Bi3TaO7 (space group P-1), holes by r2SCAN + spin-orbit coupling => S at carrier concentration 1e+18 cm⁻³ and T = 300 K 566 μV K⁻¹, S at carrier concentration 1e+19 cm⁻³ and T = 300 K 372 μV K⁻¹, S at carrier concentration 1e+20 cm⁻³ and T = 300 K 205 μV K⁻¹, S at carrier concentration 1e+21 cm⁻³ and T = 300 K 75 μV K⁻¹
orthorhombic BaPb (space group #63), conduction electrons by r2SCAN + spin-orbit coupling (remark: The undoped crystal's own electrons and holes change the coefficient by 10 μV/K or more up to 10²¹ per cm³ at 300 K, up to 10²¹ at 600 K and up to 10²¹ at 900 K, and the second set's often at heavier doping and lower temperature too. Those values hang on the overlap, and on giving electrons and holes the same relaxation time. r2SCAN can close a real gap. HSE06 gives these bands no gap) => S at carrier concentration 1e+18 cm⁻³ and T = 300 K -8 μV K⁻¹, S at carrier concentration 1e+19 cm⁻³ and T = 300 K -8 μV K⁻¹, S at carrier concentration 1e+20 cm⁻³ and T = 300 K -7 μV K⁻¹, S at carrier concentration 1e+21 cm⁻³ and T = 300 K -11 μV K⁻¹
triclinic Lu4Zr3O12 (space group #2), conduction electrons by HSE06 + spin-orbit coupling => S at carrier concentration 1e+18 cm⁻³ and T = 300 K -587 μV K⁻¹, S at carrier concentration 1e+19 cm⁻³ and T = 300 K -390 μV K⁻¹, S at carrier concentration 1e+20 cm⁻³ and T = 300 K -202 μV K⁻¹, S at carrier concentration 1e+21 cm⁻³ and T = 300 K -70 μV K⁻¹
AgAlP2S6 (space group C2), holes by HSE06 + spin-orbit coupling => S at carrier concentration 1e+18 cm⁻³ and T = 300 K 518 μV K⁻¹, S at carrier concentration 1e+19 cm⁻³ and T = 300 K 324 μV K⁻¹, S at carrier concentration 1e+20 cm⁻³ and T = 300 K 169 μV K⁻¹, S at carrier concentration 1e+21 cm⁻³ and T = 300 K 84 μV K⁻¹